First-principles data

Compound & Space group & Method & Single-crystal elastic constant C11 [GPa] & Single-crystal elastic constant C12 [GPa] & Single-crystal elastic constant C13 [GPa] & Single-crystal elastic constant C22 [GPa] & Single-crystal elastic constant C23 [GPa] & Single-crystal elastic constant C33 [GPa] \\
\hline
Cs$_{2}$LiVO$_{4}$ & Cmc2$_{1}$ & r²SCAN & 83.9 & 17.7 & 15.0 & 45.5 & 19.8 & 64.7 \\